In0.8125Ga0.1875As0.625Sb0.375/InAs heterojunction grown on GaSb(001) / HSE06 + SOC / Ec(InAs) - Ec(In0.8125Ga0.1875As0.625Sb0.375): -0.199 eV / Ev(In0.8125Ga0.1875As0.625Sb0.375) - Ev(InAs): 0.341 eV / computed band gap of In0.8125Ga0.1875As0.625Sb0.375: 0.120 eV / computed band gap of InAs: 0.263 eV
I-42d CuGaTe2(103) covered by I-42d CuAlTe2(103), lattice match 2 / HSE06 (remark: not checked against measurements) / Ev(CuAlTe2) - Ev(CuGaTe2): -0.22 eV / Ec(CuAlTe2) - Ec(CuGaTe2): 0.68 eV
Fm-3m TaN(100) on P21 HfZrO4(001) [ferroelectric hafnia (100)] / r²SCAN+rVV10 with HSE06 band edges (remark: this method failed a lab check: a barrier's change between two metals on one substrate) / barrier height ΦBn: 1.06 eV / barrier height ΦBp: 4.66 eV
Pm-3m TmAu(100) on F-43m BP(110) / r²SCAN+rVV10 with HSE06 band edges (remark: this method failed a lab check: a barrier's change between two metals on one substrate; 4f levels left out) / barrier height ΦBn: 1.31 eV / barrier height ΦBp: 0.64 eV
TiAl(101)/anti-rutile-structured Ti2N(111) / r²SCAN+rVV10 / work of separation: 3.14 J/m² / adhesion energy Wad (capped at twice the metal's surface energy): 3.14 J/m² / Young–Dupré contact angle: 58 deg / interfacial spacing d: 2.25 Å
Pnma Sr3SiO(100) covered by Pmc21 ScAlN2(110) [wurtzite (10-10)] / r²SCAN+rVV10 with HSE06 band edges / Ev(ScAlN2) - Ev(Sr3SiO): -3.01 eV / Ec(ScAlN2) - Ec(Sr3SiO): 0.52 eV
P63/mmc Co(0001) on R-3 MnTiO3(0001) / r²SCAN+rVV10 / minimum interfacial distance: 2.61 Å / interface dipole: 1.10 eV
Fm-3m CaF2(110) covered by R-3m CaCN2(01-12) / r²SCAN+rVV10 with HSE06 band edges / Ev(CaCN2) - Ev(CaF2): 4.63 eV / Ec(CaCN2) - Ec(CaF2): -0.01 eV